amorphous In-Ga-Zn-O (In:Ga:Zn = 2:1:3), O atom (bonded to 2 In and 1 Zn; 3.24 Å from the defect) at an O vacancy holding one H (charge -1; as H on metal; the missing O was bonded to 3 In; nearest metals In at 2.1 Å, In at 2.6 Å, In at 2.6 Å, Ga at 2.6 Å and Ga at 3.1 Å) by HSE06 on r2SCAN geometries (remark: such values missed their lab check; a learned potential made the glass; the structure isn't a minimum in HSE06; it may ionize in a larger cell; metals trap two of the electrons, and in HSE06 such forms are almost never as stable as charge +1) -> ¹⁷O quadrupole coupling C_Q (eQV_zz/h) 4.52 MHz
amorphous In-Ga-Zn-O (In:Ga:Zn = 1:3:2), O atom (bonded to 1 In, 1 Ga and 1 Zn at 1.87 to 2.13 Å), pristine, quenched model 8 by LAK on r2SCAN geometries (remark: such values missed their lab check; a learned potential made the glass) -> ¹⁷O quadrupole coupling C_Q (eQV_zz/h) 3.88 MHz
amorphous In-Zn oxide (In:Zn = 5:1), O atom (bonded to 4 In; 2.99 Å from the defect) (the higher in coupling of 2 such) at an O vacancy with one H 2.8 Å away (charge -1; as H on metal; the missing O was bonded to 2 In and 1 Zn; the metals nearest to the vacant site are In at 1.8 Å, Zn at 1.9 Å, In at 2.5 Å, Zn at 2.7 Å and In at 3.6 Å) by LAK on r2SCAN geometries (remark: such values missed their lab check; a learned potential made the glass; it may ionize in a larger cell; metals trap two of the electrons, and in HSE06 such forms are almost never as stable as charge +1) -> ¹⁷O quadrupole coupling C_Q (eQV_zz/h) 2.15 MHz
amorphous In-Ga-Zn-O (In:Ga:Zn = 1:4:1), O atom (bonded to 1 In and 2 Ga; 3.35 Å from the defect) at interstitial H (charge -1; as H on metal; nearest metals Ga at 1.6 Å, Zn at 2.7 Å, Ga at 3.1 Å, Ga at 3.2 Å and Zn at 3.3 Å) by LAK on r2SCAN geometries (remark: such values missed their lab check; a learned potential made the glass; usually not the lowest form at this charge) -> ¹⁷O quadrupole coupling C_Q (eQV_zz/h) 4.07 MHz